First-principles data

We ran r²SCAN + spin-orbit coupling on electrons in PrBr3 in P63/m and found that its 600 K Seebeck coefficient when doped to 1e+18 carriers per cubic centimeter is -662 uV/K, its 600 K Seebeck coefficient when doped to 1e+19 carriers per cubic centimeter is -464 uV/K, its 600 K Seebeck coefficient when doped to 1e+20 carriers per cubic centimeter is -278 uV/K and its 600 K Seebeck coefficient when doped to 1e+21 carriers per cubic centimeter is -141 uV/K.

When holes in AgInW2O8 in P2/c is calculated with HSE06 + spin-orbit coupling (remark: The holes are so heavy that they may hop rather than move in bands, which the calculation assumes), the 600 K Seebeck coefficient when doped to 1e+18 carriers per cubic centimeter is 822 uV/K, the 600 K Seebeck coefficient when doped to 1e+19 carriers per cubic centimeter is 624 uV/K, the 600 K Seebeck coefficient when doped to 1e+20 carriers per cubic centimeter is 426 uV/K and the 600 K Seebeck coefficient when doped to 1e+21 carriers per cubic centimeter is 228 uV/K.